orthorhombic Ba2ZnSb2 in Ibam, point defect V_Zn, in the growth environment that most promotes this defect; r2SCAN+rVV10 with HSE06 band edges; formation energy with Fermi level at valence band top (charge 0) 1.00 eV; formation energy with Fermi level at valence band top (charge -1) 1.02 eV; formation energy with Fermi level at valence band top (charge -2) 1.10 eV